Simulation summary

Q: What does rev-vdW-DF2 give for H substituting for one Ni atom at a depth of 4.2 Å in Al/Ni-terminated NiAl(110) (H sits at the side of the vacancy, whose formation is included)?
A: The vertical position of H above the clean surface's outermost atoms is -3.28 Å, the displacement Δr of H from its nominal lattice site is 1.25 Å, the nearest H–Ni separation is 1.56 Å, the Bader charge of the hydrogen atom is -0.63 e and the maximum host-atom displacement is 0.07 Å.

Task: estimate the r2SCAN+rVV10 on rescaled r2SCAN geometries result for interstitial P in AlIr (space group Pm3̄m) (P incorporated from PH₃ with loss of H₂, at its preferred site coordinated to 2 Al and 4 Ir) (remark: not checked against measurements; the real crystal is probably full of vacancies, unlike this ideal one; the small cell strains the interstitial, raising its energy).
Answer: solution energy E_sol excluding zero-point energy 6.89 eV and ΔE_sol (with r2SCAN ZPE correction) 6.73 eV

Task: estimate the PBEsol on r2SCAN geometries result for interstitial V in amorphous SiO₂ (total charge +1, E_F halfway between the band edges, sample mean over cells with the metal at each cell's lowest-energy site) (remark: not checked against measurements; a learned potential made the glass).
Answer: solution energy with respect to elemental bulk V 3.07 eV and formation energy with μ_V set to the energy of an isolated V atom -2.90 eV

Q: What does r2SCAN ΔSCF on HSE06 geometries give for the mean line of the regular Si atoms inside the amorphous SiO2 on the channel's upper face in a stack of Al-doped HfO₂/SiO₂ bilayer on the Si(001) substrate (remark: one small model of the interface; includes this model's interface dipole)?
A: The silicon 2p photoelectron binding energy E_b below the Si valence-band top, calibrated to one experimental reference line is 102.87 eV.

Q: What does hybrid DFT (HSE06) give for interstitial H near the Ge(001)/GeO₂ interface (4.2 Å into the Ge from interface 1, bonded to 2 Ge at charge +1, bonded to 1 Ge at charge -1, Fermi level at the VBM of Ge, against H2 molecules) (remark: one site in one model; its rebonding leaves an atom further out short of a bond; not checked against measurements)?
A: The formation energy for a defect charge of -1 is 1.88 eV.

Q: What does optB86b-vdW give for 4-layer MoS₂ with AbA BcB CbC BcB stacking (stacking notation starts at the bottom, capitals mark anions) (remark: not checked against measurements)?
A: The vdW gap d_vdW between layers 1 and 2 from the bottom (atomic plane to atomic plane) is 3.039 Å, the vdW gap d_vdW between layers 2 and 3 from the bottom (atomic plane to atomic plane) is 3.058 Å and the vdW gap d_vdW between layers 3 and 4 from the bottom (atomic plane to atomic plane) is 3.059 Å.

Task: estimate the r2SCAN+rVV10 result for the reaction O-Ru(EtCp)* + H2 → O-RuH* + EtCpH (co-reactant's ligand exchange; following O-H* + Ru(EtCp)(dmpd) → O-Ru(EtCp)* + Hdmpd; the grafted Ru is bonded to one O and one OH of the surface; dmpd = 2,4-dimethylpentadienyl) on α-cristobalite SiO₂(101) surface with a single-silanol density of 4.9 nm⁻² (in-plane supercell area 1.63 nm²) (remark: the reference surface relaxed to a lower form; the saddle covers only part of the step).
Answer: d(H–C) at the TS (bond formed) 2.50 Å, d(Ru–H) at the TS (bond formed) 1.61 Å, R(H-H) in the transition-state geometry, bond broken 1.31 Å, TS bond length r(Ru–C), shortest of 5 bonds broken in the reaction 2.10 Å, TS bond length r(Ru–C), longest of 5 bonds broken in the reaction 2.31 Å and lower-bound estimate of the transition structure's imaginary frequency 269 cm^-1

Q: What does ωB97M(2)//PBE0-D3(BJ) give for the gas-phase reaction YCl2(NEtMe) → YCl2 + NEtMe (remark: not checked against measurements)?
A: The bond dissociation energy at 298 K (as an enthalpy) is 366.1 kJ mol⁻¹.

Q: What does ωB97X-D3(BJ) give for gaseous YCl2(OiPr)⁻ (doublet, anion of: dichloro(isopropoxo)yttrium)?
A: The zero-point energy E_ZP is 2.708 eV.

Task: estimate the r2SCAN-D4//ωB97X-D3(BJ) result for the gas-phase dissociative ionization e⁻ + BrNO → NBr + O⁺ + 2 e⁻ (remark: not checked against measurements).
Answer: thermochemical threshold E_th(0 K) 19.25 eV

Q: What does transition-state theory on rev-vdW-DF2//r2SCAN+rVV10 give for MoO2Cl2 adsorbed on a full inhibitor layer of CF3COOH (bound by CF3COOH + OH* → C2O2F3* + H2O; 3.6 per nm²), less one molecule per cell, on amorphous Al₂O₃ surface with an OH density of 7.2 nm⁻² (in-plane cell area 1.11 nm²) (remark: not checked against measurements; one patch of a glass that a learned potential made; the slab has a lower form; with estimated vibrations)?
A: The k_B T² d ln k_des/dT for molecular desorption at 400 °C is 0.90 eV, the log10 of the rate constant for non-dissociative desorption in s⁻¹ at 250 °C is 9.8, the log10 of the rate constant for non-dissociative desorption in s⁻¹ at 400 °C is 11.7 and the log10 of the rate constant for non-dissociative desorption in s⁻¹ at 550 °C is 13.0.

Task: estimate the DFT (LDA) result for rutile-phase TiO₂ containing 2 Al in place of Ti and 1 vacant O site per 16 formula units (lowest arrangement found, (110) film at -2% biaxial strain, space group Fmm2, the ideal rutile cell's axes a ≤ b) (remark: not checked against measurements; the rutile cell can't hold a distortion that may lower it; for one orientation of the dopants; undoped rutile TiO2 comes out much too soft; includes local shifts around the defects).
Answer: average polar displacement of Ti along a 0.011 Å, average polar shift of Ti in the b direction 0.011 Å and mean polar off-centring of titanium along the c axis 0.000 Å

Q: What does LAK on r2SCAN geometries give for an O atom (bonded to 1 In and 3 Zn; to 1 In and 2 Zn without the defect; 2.60 Å from the defect) at interstitial H (charge -1; as a hydroxyl; nearest metals Ga at 2.5 Å, In at 2.7 Å, Zn at 3.0 Å, In at 3.4 Å and In at 3.5 Å) in amorphous InGaZnO₄ generated with a cooling rate of 270 K/ps (remark: such values missed their lab check; a learned potential made the glass; it may ionize in a larger cell; metals trap two of the electrons, and in HSE06 such forms are almost never as stable as charge +1)?
A: The C_Q (e²qQ/h) of ¹⁷O is 3.36 MHz.

Q: What does scalar-relativistic ωB97M-V give for a free pair of neutral argon and selenium atoms (CM-frame energies, classical scattering off the repulsive wall of the lowest electronic state found) (remark: not checked against measurements)?
A: The transport cross section at 100 eV is 3.93 Å², the transport cross section at 300 eV is 2.31 Å², the transport cross section at 1000 eV is 1.11 Å² and the transport cross section at 3000 eV is 0.539 Å².

Task: estimate the r2SCAN+rVV10 result for Cu grown pseudomorphically on TiN(111), with O filling all sites of the next N layer.
Answer: equibiaxial mismatch strain ε_xx = ε_yy relative to the film's own fcc (111) (tensile > 0) 18.6 %

Q: What does PBEsol + Kubo-Greenwood give for randomly placed Al atoms on Au sites in AuAl (space group P21/m) (6.0 per 100 lattice sites, or 12% of the Au sites, atoms at rest, averaged over directions) (remark: not checked against measurements; the perfect host distorts too; a cell changed shape, which a film might not allow)?
A: The residual resistivity ρ_0 is 30.0 uOhm cm and the ratio of residual resistivity ρ_0 to defect content is 5.0 μΩ cm per % of sites.

Q: What does r2SCAN+rVV10 give for HfO₂:La (6.25 cat%) in the monoclinic P21/c phase with compensating V_O on 1.56% of sites (epitaxial constraint: polar phase (001), biaxial strain -3%, orientation of lowest energy for this phase, 1 SQS, Hf₃₀La₂O₆₃)?
A: The V per cation is 33.36 Å³ and the average in-plane stress (positive = tensile, negative = compressive) is -13.6 GPa.

Q: What does r2SCAN+rVV10 give for pseudomorphic Rh on Fe(100) (3 monolayers) (remark: the program warned about an electronic state)?
A: The work function Φ is 4.75 eV, the shortest distance between the first layer and substrate Fe atoms is 2.52 Å, the q_Bader per atom (first layer) is -0.38 e, the surface-layer spin moment per atom, magnitude, from Hirshfeld analysis is 1.16 μ_B and the surface d-band center vs. E_F, top layer is -1.71 eV.

Q: What does transition-state theory on r2SCAN+rVV10 give for the etch step (*Si)(*SiH)2SiH + H2O(g) + H2O(g) → (*Si)(*SiH)2Si(OH) + H2(g) + H2O(g) (H2O replacing H, with a second H2O as the proton's relay) on H-terminated Si(110) (one H per surface Si atom) (A_cell = 1.25 nm²) (remark: this method missed its lab check on barriers)?
A: The log10(k/s⁻¹) for barrier crossing from the adsorbed state at 25 °C is -10.8, the log10(k/s⁻¹) for barrier crossing from the adsorbed state at 250 °C is -2.4 and the log10(k/s⁻¹) for barrier crossing from the adsorbed state at 600 °C is 1.9.

Task: estimate the DFT-PBEsol result for Ruddlesden-Popper Sr₃Ti₂O₇ with Sr-site Pb substitution (x = 1/2 per formula unit) (stress-free, space group P1, the ideal Ruddlesden-Popper cell's axes a ≤ b, single domain at 0 K and fixed strain) (remark: the same calculation in r2SCAN+rVV10 missed its lab check; the cell is polar, so this may be a frozen ferroelectric's response).
Answer: ⟨ε_s⟩ 155, a-axis static dielectric constant 261, static permittivity ε_b 159 and static ε_r along c 45.2

Q: What does transition-state theory on r2SCAN+rVV10 give for the reaction Ru(tmm)(CO)3 → Ru(tmm)(CO)2* + CO* (Ru(tmm)(CO)3 = tricarbonyl(trimethylenemethane)ruthenium) at a full inhibitor layer of pyridine (bound by pyridine → C5H4N* + H*; 3.8 per nm²) on clean C54-TiSi₂(001) surface (1.57 nm² periodic slab, gas held at 10 Pa) (remark: not checked against measurements; from a constrained structure, not a true saddle; the slab has a lower form; the top may be a constrained point on the way into the layer; with estimated vibrations)?
A: The E_a(from adsorbed state, 250 °C) in the Arrhenius rate law is 2.42 eV, the log10 A (s⁻¹), reaction from the adsorbed state, 250 °C is 11.4, the log10 of the rate constant from the adsorbed state in s⁻¹ at 250 °C is -11.8, the lg(k_rev/s⁻¹), T = 250 °C is -9.1 and the base-10 logarithm of the reactive sticking coefficient, 250 °C is -23.8.

Q: What does ωB97X-D3(BJ) (ωB97X-V for some structures) give for an intermediate of the gas-phase oxidative addition MoCp(CO)(NO) + CH4 → MoH(CH3)Cp(CO)(NO) (2S+1 = 1, both reactant-side and product-side bonds present)?
A: The entropy difference ΔS vs. free reactants (298 K, 1 bar) is -124.1 J/(mol K).

Q: What does PBE0-D3(BJ) on r2SCAN+rVV10 geometries give for one N2 molecule in fluorosilicate glass (SiOF) with 7% F (modelled as Si36F8O68) (at one cell's lowest site, centred 3.04 Å from the nearest atom of the undisturbed glass, closest contact N to F 3.05 Å) (remark: not checked against measurements; the glass is a bond-switching model)?
A: The gas insertion energy E_ins (w.r.t. the free gas, negative for binding) is -0.24 eV.

Task: estimate the r2SCAN-D4//ωB97X-D3(BJ) result for the gas-phase dissociative electron attachment e⁻ + Se(vinyl) → Se + C2H3⁻ (remark: not checked against measurements).
Answer: thermochemical threshold E_th(0 K) 2.74 eV

Task: estimate the harmonic transition-state theory on optB88-vdW//rev-vdW-DF2 result for the reaction Ru(chd)* → Ru(cyclo[CH2CHCHCHCHCH])* + H* on Ru(10-11) (chd: 1,3-cyclohexadiene) (remark: the same calculation in rev-vdW-DF2 missed its lab check on barriers; the barrier may be too low, as DFT didn't follow the whole path).
Answer: base-10 logarithm of the forward reaction rate constant in s⁻¹ at 200 °C 7.7, base-10 logarithm of the forward reaction rate constant in s⁻¹ at 300 °C 8.8, base-10 logarithm of the forward reaction rate constant in s⁻¹ at 400 °C 9.5 and log10 of the reverse reaction rate per site in s⁻¹ at unit coverages and 300 °C 3.4

Task: estimate the hybrid DFT (HSE06) result for an O vacancy near the interface of amorphous HfO2 on amorphous In3GaZn2O8 (5.0 Å into the amorphous In3GaZn2O8 from interface 1, at a site bonded to 3 Ga + 1 Zn) (remark: one site in one model; one charge is only metastable; the glass itself may hold the carrier; the defect moves or rebonds away from this site; a lower structure may be missing; this method missed its lab check).
Answer: defect level (+2/0) above E_V of a-In₃GaZn₂O₈ 3.08 eV, trap depth below the conduction band of amorphous In₃GaZn₂O₈, +2/0 transition -0.82 eV, defect level (+2/0) above E_V of a-HfO₂ 3.29 eV and trap depth below the conduction band of amorphous HfO₂, +2/0 transition 2.26 eV

Task: estimate the transition-state theory on rev-vdW-DF2//r2SCAN+rVV10 (no better than guessing on published processes) result for the initial uptake of MoCl5 after the inhibitor benzotriazole (100 Pa; a layer with a one-molecule gap in each cell wherever it stays) on bare W(110) vs. amorphous Si₃N₄ (4.3 nm⁻² NH₂, 4.3 nm⁻² NH) (precursor pressure of 10 Pa) (remark: this method missed its lab check on sticking probabilities; first steps on ideal surfaces, not a film's selectivity; one patch of a glass that a learned potential made; the slab has a lower form; this approach missed its lab check on selectivity; uptake on Si3N4 is rough; uptake on W(110) may be too high).
Answer: log10(R_W(110)/R_Si₃N₄) for uptake at 250 °C 1.5, log10(R_W(110)/R_Si₃N₄) for uptake at 400 °C 2.2 and log10(R_W(110)/R_Si₃N₄) for uptake at 550 °C 2.8

Q: What does r2SCAN-D4//PBE0-D3(BJ) give for the gas-phase reaction Y(NiPr2)3 → YH(NiPr2)2 + iPrN=CMe2 (remark: not checked against measurements)?
A: The reaction enthalpy change, ΔH_rxn (298 K) is 177.2 kJ mol⁻¹.

Task: estimate the r2SCAN+rVV10 result for O₃ on the 2×1 reconstructed Ge(100) surface terminated by one H per dimer atom (molecular adsorption, coverage 0.78 nm⁻²) (remark: at best metastable, as a reacted form is lower in r2SCAN+rVV10; a bond of the surface opens).
Answer: substrate deformation energy E_def,sub 1.59 eV, E_def(adsorbate) 1.84 eV, adsorbate-surface interaction energy relative to the deformed fragments -5.52 eV, non-local van der Waals contribution to the adsorption energy -0.16 eV, ΔZPE of adsorption 0.03 eV and largest harmonic wavenumber of the adsorbed species 904 cm^-1

Q: What does r2SCAN ΔSCF on r2SCAN+rVV10 geometries give for a C atom (bonded to H and 2 C, and to N of the surface; C-C 1.46 to 1.57 Å, C-surface N 1.54 Å) of intact adsorbed aniline on bare β-Si3N4(0001) (coverage 0.67 per nm²) (remark: not checked against measurements; the surface is metastable, as it has a lower form)?
A: The core-level C 1s binding-energy shift (relative to C bonded to H and 2 C in gaseous aniline, 1.39 and 1.40 Å from its heavy neighbours) is 2.22 eV, the initial-state part of the C 1s shift (relative to C bonded to H and 2 C in gaseous aniline, 1.39 and 1.40 Å from its heavy neighbours) is 3.31 eV and the final-state (screening) part of the C 1s shift (relative to C bonded to H and 2 C in gaseous aniline, 1.39 and 1.40 Å from its heavy neighbours) is -1.09 eV.

Q: What does LDA + Kubo-Greenwood on PBEsol geometries give for randomly located aluminum vacancy defects (V_Al) in IrAl₃ (space group P6₃/mmc) (Al-site fraction 8%, overall site fraction 6.2/100, no phonons, direction-averaged) (remark: not checked against measurements; over 15% unsure, as the sampled cells differ; the perfect host distorts too)?
A: The residual resistivity ρ_0 is 82.7 uOhm cm and the ratio of residual resistivity ρ_0 to defect content is 13 μΩ cm per % of sites.

Task: estimate the LAK on r2SCAN geometries result for an O atom (bonded to 4 Zn at 1.90 to 2.01 Å) in a-In–Ga–Zn–O with cation ratio In:Ga:Zn = 4:2:3 (no defects, quench #1) (remark: such values missed their lab check; a learned potential made the glass).
Answer: C_Q (e²qQ/h) of ¹⁷O -2.39 MHz